Computed values

| formula | symmetry | system | functional | remark | result |
|---|---|---|---|---|---|
| Dy2PCl2 | P-3m1 | - | r2SCAN, from the optical spectrum | - | Drude plasma energy ħω_p 3.55 eV |
| Rh3Sn2Ge | P-62m | spin-orbit: if heavy | the Boltzmann equation for a metal (r2SCAN, scaled by Ziman's formula, with PBEsol's spin-orbit correction) | - | r2SCAN Ziman electron-phonon resistivity at 77 K, SOC-corrected where applicable 1.09 micro-ohm cm |
| GeSiB31As31 | R3m | (10-11) surface plane | r2SCAN | may be polar | surface formation energy 1.66 J m⁻² |
| RbCdInSe3 | C2/c | - | r2SCAN+rVV10 | - | shear modulus G 10 GPa; Young's modulus E 27 GPa |
| SrMo5O8 | P21/c | temperature: 900, bands: hse06, doping: 19 | Boltzmann transport at a constant relaxation time (r2SCAN's bands fitted to HSE06's, with spin-orbit coupling) | - | thermoelectric power from the band structure alone for 10¹⁹ electrons/cm³ at 900 K -356 uV/K; conductivity mass of electrons (n = 10¹⁹ cm⁻³, T = 900 K) 1.13 m_0; n-type complexity factor N_v*K* at 900 K and n = 10¹⁹ cm⁻³ 0.8; n-type PF_max (900 K, τ = 10 fs) 16.1 μW/(cm K²); doping-optimised n-type power factor along the most favourable axis at 900 K for a 10 fs scattering time 25.1 μW/(cm K²); thermoelectric power factor (PF) anisotropy ratio, best/worst axis, with electron doping optimized for the best axis (T = 900 K) 9.0 |
| NaCoGe2O6 | C2/m | - | HSE06 | - | calculated smallest direct band-gap energy E_g,dir 4.93 eV |
| Fe4CoGe2 | R-3m | (11-20) surface plane | r2SCAN | - | electron work function 4.59 eV |
| BeAl2SiN4 | I-42m | - | HSE06 | - | total magnetic moment per atom 0.00 μ_B/atom |